Crystal	System	Functional	Remark	Molecular ΔE_ads (negative for binding) [eV]
Cu (111), bare	chlorotrimethylsilane adsorbed, surface cell area 0.88 nm²	optB88-vdW//r2SCAN+rVV10	not checked against measurements	-0.54
Mo (110), bare	bis(ethylcyclopentadienyl)ruthenium adsorbed on a full inhibitor layer of pyridine (bound by pyridine → C5H4N* + ½ H2; 4.6 per nm²), surface cell area 1.54 nm²	r2SCAN+rVV10	not checked against measurements	-0.78
amorphous Si3N4 at coverages of 4.3 NH2/nm² and 4.3 NH/nm² after conversion of one N-H* site to N-MoO2Br* by MoO2Br2 with release of HBr	H2 adsorbed, surface cell area 1.16 nm²	HSE06-D3(BJ)//r2SCAN+rVV10	not checked against measurements; one patch of a glass that a learned potential made; the precursor's own reaction is doubtful; the slab has a lower form	-0.13
amorphous Al2O3 with 7.2 OH per nm²	MoCl5 adsorbed, 1.11 nm² cell	rev-vdW-DF2//r2SCAN+rVV10	not checked against measurements; includes a rearrangement of the surface; one patch of a glass that a learned potential made; the reference surface relaxed to a lower form; the slab has a lower form	-1.67
amorphous SiO2 film surface with an areal OH density of 4.1/nm²	(1,3-cyclohexadiene)(p-cymene)ruthenium adsorbed, surface cell area 1.45 nm²	optB88-vdW//r2SCAN+rVV10	not checked against measurements; one patch of a glass that a learned potential made; the slab has a lower form	-1.56
Ru (0001), bare	tetrakis(tert-butoxo)hafnium adsorbed on a full inhibitor layer of (dimethylamino)trimethylsilane (bound by SiMe3(NMe2) → SiC5H14N* + ½ H2; 1.9 per nm²), less one molecule per cell,, surface cell area 1.57 nm²	rev-vdW-DF2//r2SCAN+rVV10	not checked against measurements; the inhibitors move aside, over an unknown barrier	-0.97
W (110), bare	tricarbonyl(cycloheptatriene)molybdenum adsorbed on a full inhibitor layer of acetylacetone (enol) (bound by Hacac → C5H7O2* + ½ H2; 2.7 per nm²), surface cell area 1.48 nm²	r2SCAN+rVV10	not checked against measurements	-0.66
Pt (111), bare	MoO2Cl2 adsorbed on a full inhibitor layer of ethanol (bound by EtOH → C2H5O* + ½ H2; 4.2 per nm²), surface cell area 1.67 nm²	optB88-vdW//r2SCAN+rVV10	not checked against measurements; the reference layer relaxed to a lower form	-0.54